Computed values

| Crystal | Symmetry | Case | Method | Remark | Result |
|---|---|---|---|---|---|
| Sn2SiSe2S2 | Cm, No. 8 | - | DFT (PBEsol) | doubtful | average electron effective mass 0.37 m0 |
| (100) Y2Se2Te surface | Immm, No. 71 | d_slab = 8.4 Å | HSE12 | - | electron affinity χ 3.04 eV |
| (11-20) Ir3Ru surface | R-3m, No. 166 | d_slab = 6.7 Å | DFT-LDA | - | electronic density of states near the Fermi level (within about 0.2 eV) 1.419 states/eV per atom |
| AlSc4N3 | P63/mmc, No. 194 | Ga_{Al} center, 16.7% Ga-doped | r2SCAN meta-GGA | - | a-axis lattice constant 3.195 angstrom; unit-cell edge length c 24.82 angstrom; average distance from the dopant site to its 12 nearest neighbors 3.107 angstrom; relative variation of the volume per atom -0.187 % |
| CuMgAs | P63mc, No. 186 | - | PET-OMat-S (machine-learned potential) | - | E_form -0.32 eV atom⁻¹ |
| Pt3V2Se5Te5 | Cm, No. 8 | - | r2SCAN+rVV10 | doubtful: it includes the strain energy of another functional's geometry | E_form -0.50 eV atom⁻¹ |
| Hf2Ti2S5Se3 | Pm | neutral S vacancy (site 4 of 5), 24-atom cell, from the pure elements | rVV10 | - | defect formation energy 3.66 eV |
| Rh2Sb | Pnma, No. 62 | - | r2SCAN+D3(BJ)-ATM | - | electronic density of states near the Fermi level (within about 0.4 eV) 0.624 states/eV per atom |
| L12 Al3Zr | Pm-3m, No. 221 | - | optB88-vdW | - | electronic density of states near the Fermi level (within about 0.4 eV) 0.425 states/eV per atom |
| (010) Rh6VMg5 surface | Cmmm, No. 65 | d_slab = 12.9 Å | vdW-DF-C09 | - | work function Φ 3.73 eV |
| (001) ZnNi8Si2 surface | Immm, No. 71 | d_slab = 15.8 Å | HSE06 hybrid DFT | - | work function Φ 4.99 eV |
| ZnAgBa4 | P4/mmm, No. 123 | - | DFT (PBEsol) | - | c33 24.62 GPa; c44 9.56 GPa; Poisson's ratio νH in the Hill approximation 0.235 |
| PbAgDy | P63mc, No. 186 | - | DFT (PBEsol) | - | a-axis lattice constant 4.756 angstrom; unit-cell edge length c 7.466 angstrom; D_calc 10.84 g/cm3; average distance from each atom to its closest neighbor 2.918 angstrom; shortest interatomic distance 2.829 angstrom |
| Ni2CuIn2 | - | (11-20) film, about 8 Å thick (on the ordered crystal's own axes), with Ag for the outermost In | DFT (PBEsol) | - | calculated energy gap 0.00 eV |
| (110) ZnMoNb2 surface | P4/mmm, No. 123 | d_slab = 4.6 Å | HSE06 hybrid DFT | - | work function Φ 4.68 eV |
| Cd3MgSe3Te | P3m1, No. 156 | - | OFR2 | - | hole effective mass (harmonic mean over directions) 0.305 m0 |